diamond cubic Si, potassium in an interstitial position, q = +1, defect density 1×10²⁰ cm⁻³, without phonon-carrier scattering by r²SCAN + T-matrix and Boltzmann transport (remark: this method missed its lab check on dopants that give free carriers) -> κ_lat at room temperature with boundary scattering (L = 20 nm) 11.8 W/m·K, κ_lat at room temperature with boundary scattering (L = 100 nm) 22.1 W/m·K, κ_lat at room temperature with boundary scattering (L = 1000 nm) 39.8 W/m·K
OH-covered Cu2O(100) (5.6 bridging OH per nm²), a model for native Cu oxide, reaction O-H* + MoCl5 → O-MoCl4* + HCl at a full inhibitor layer of butanethiol (bound by BuSH + OH* → C4H9S* + H2O; 5.6 per nm²), less one molecule per cell,, A = 1.43 nm² per cell by HSE06-D3(BJ)//r²SCAN+rVV10 (remark: not checked against measurements) -> reaction energy from the separated reactants to the separated products -0.91 eV
bare Cu(111), O atom (bonded to H and C, and to Cu of the surface) of intact adsorbed EtOH, coverage 1.14 per nm² by RPBE ΔSCF on r²SCAN+rVV10 geometries (remark: not checked against measurements) -> core-level O 1s binding-energy shift (relative to O bonded to H and C in gaseous EtOH, after adding the adsorbate-free surface's work function) -1.06 eV
zinc-blende GeSi, vanadium-for-silicon substitution, ordered configuration, -1 charge state, 2 unpaired spins by DFT (r2SCAN) -> d(V–Ge) for the 4 closest Ge atoms 2.46 angstrom, force constant k of the V–Ge stretch (4 nearest Ge atoms) 8.0 eV/Å²
amorphous indium-gallium oxide (1:5 In:Ga), O atom (bonded to 1 In and 2 Ga; 2.77 Å from the defect) at an O vacancy holding one H (charge -1; as H on metal; the missing O was bonded to 1 In and 3 Ga; nearest metals Ga at 1.5 Å, Ga at 2.1 Å, Ga at 2.1 Å, In at 2.3 Å and In at 3.5 Å) by HSE06 on r²SCAN geometries (remark: such values missed their lab check; a learned potential made the glass; metals trap two of the electrons, and in HSE06 such forms are almost never as stable as charge +1) -> electric quadrupole coupling constant C_Q of the O-17 nucleus 5.28 MHz
magnesium interstitial in amorphous MgSiO3, charge 0 e, most stable site in each amorphous cell, cell-averaged by r²SCAN+rVV10 on r²SCAN geometries (remark: not checked against measurements; a learned potential made the glass) -> E_sol vs. bulk Mg -0.50 eV, solution energy relative to an isolated Mg atom -2.31 eV
a-InGaZnO (In:Ga:Zn = 10:1:1), Zn atom (bonded to 5 O; 2.73 Å from the defect) at interstitial H (charge -1; as H on metal; nearest metals In at 1.9 Å, In at 1.9 Å, In at 2.4 Å, Zn at 2.7 Å and In at 3.0 Å) by DFT (r2SCAN) (remark: not checked against measurements; a learned potential made the glass; usually not the lowest form at this charge; without the cell's charged background, about 0.2 eV higher per unit of positive charge; with the core hole its sign may differ) -> initial-state Zn 1s core-level shift (CLS) from the mean Zn binding energy in the defect-free film 0.04 eV, Zn 1s binding energy shift without final-state effects, relative to the same atom in the absence of the defect 0.12 eV
oxygen vacancy in TiN(001)/a-ZrO2/TiN(001) stack (+5.2 O/nm²), 3-fold Zr-coordinated site in a-ZrO2, 3.9 Å from the electrode's outermost plane at interface 2, 8.6×10¹³ cm⁻² by DFT (r2SCAN) (remark: one site in one model; the defect moves or rebonds away from this site; includes another atom's leaving its site; includes a wider rearrangement of the stack; not checked against measurements) -> defect formation energy at the electrode Fermi level, referenced to O2 molecules 3.44 eV, energy of O uptake by the electrode from this site onto an interior N site, the N relocating towards or into the interface (negative when downhill) 3.25 eV, scavenging energy for moving this site's O into an existing N vacancy in the electrode (negative = favourable) -1.30 eV, energy change on moving this site's O atom to the closer interface (negative if energetically favorable) 1.81 eV
Ge in Fd-3m, Se on Ge's site at the coherent twin boundary on (111), charge 0, relative to its site in the bulk by r²SCAN (VASP) (remark: not checked against measurements) -> E_site at d = 1.2 Å from the fault center (hexagonal layer) -0.099 eV, relative energy of the site with local cubic stacking at a distance of 2.1 Å from the middle of the fault -0.195 eV, relative energy of the site with local cubic stacking at a distance of 4.5 Å from the middle of the fault 0.033 eV, relative energy of the site with local cubic stacking at a distance of 5.3 Å from the middle of the fault 0.015 eV
4H-SiC in P6_3mc, no. 186, titanium in an interstitial position, net magnetization 1 μB (q = +3), 2 μB (q = +2) by DFT (r2SCAN) -> generalised configuration coordinate offset ΔQ between the +3 and +2 charge states 0.97 amu^½ Å, maximum atomic displacement between charge states +3 and +2 0.10 angstrom
MoSi2 thermal ALD with alternating MoF6 and Si3H8 pulses, MoF6 first, on Si-terminated tetragonal MoSi2(112), doses: 10 Pa for 2 s then 100 Pa for 10 s, with 5 s purges by a mean-field microkinetic model on rev-vdW-DF2 (worse than guessing on published processes) (remark: this model missed its lab check; some by-products' volatility is assumed; saturation is unsure, as dense layers rebuild the surface; self-limited growth, off the film's composition; the amount may depend on the film's assumed reach; the cycles swing, perhaps falsely, and their mean is taken) -> net Mo deposition per ALD cycle at 200 °C 1.6 atoms/nm², net Si deposition per ALD cycle at 200 °C 1.9 atoms/nm²
SiOCH, modeled as methylated amorphous SiO2 with 2.8 Si-CH3 and 1.4 OH per nm², H2 adsorbed on a full inhibitor layer of hexafluoroacetylacetone (enol) (bound by Hhfac + OH* → C5HO2F6* + H2O; 0.7 per nm²), A = 1.45 nm² per cell by HSE06-D3(BJ)//r²SCAN+rVV10 (remark: r2SCAN+rVV10 missed its lab check on layers' densities and losses; one patch of a glass that a learned potential made; the slab may have a lower form) -> ΔE_ads for the molecularly adsorbed state (negative = stable) -0.07 eV
an extra La atom in hydrogenated amorphous carbon (a-C:H) with 36% H, charge 0, mean over cells' lowest sites by DFT (r2SCAN) (remark: not checked against measurements; the glass is a bond-switching model; the glass settled further in some cells) -> E_sol vs. bulk La 0.33 eV, solution energy relative to an isolated La atom -3.60 eV
substitutional N on the O site in amorphous In-Ga-O (In:Ga = 1:2), O site, original bond lengths 1.82 Å (Ga), 2.10 Å (In), 2.21 Å (In) by DFT (r2SCAN) (remark: a learned potential made the glass; not checked against measurements, and a related check on crystals missed; one site in one model) -> reaction energy for filling the oxygen vacancy with ½N2 (charge state 0 → -1, Fermi level at the CBM, negative if favorable) 0.23 eV, reaction energy for filling the oxygen vacancy with ½N2 (charge state +2 → -1, Fermi level at the CBM, negative if favorable) 0.03 eV
Si0.75Ge0.25(001)-2×1 with co-adsorbed H on surrounding sites, reaction Cl* + H* → HCl(g) (recombinative desorption) at the two atoms of one dimer (Si-Cl and Si-H), A = 2.41 nm² per surface cell by HSE06-D3(BJ)//r²SCAN+rVV10 (remark: not checked against measurements; one random arrangement of the alloy) -> reaction energy with products at infinite separation 2.98 eV, pre-desorption reaction energy (to adsorbed products) 2.66 eV, energy required to desorb the gaseous product 0.32 eV
InGaZnO4 quenched into the amorphous state at 3 K ps⁻¹, 13 non-hydroxyl O atoms (those within 4 Å of the defect) at interstitial H (charge -1; as a hydroxyl; nearest metals Ga at 2.3 Å, Zn at 2.5 Å, Zn at 2.6 Å, In at 3.0 Å and Zn at 3.1 Å) by DFT (r2SCAN) (remark: not checked against measurements; a learned potential made the glass; it may ionize in a larger cell; metals trap two of the electrons, and in HSE06 such forms are almost never as stable as charge +1; without the cell's charged background, about 0.2 eV higher per unit of positive charge) -> site-averaged initial-state O 1s CLBE shift relative to the same sites without the defect -0.02 eV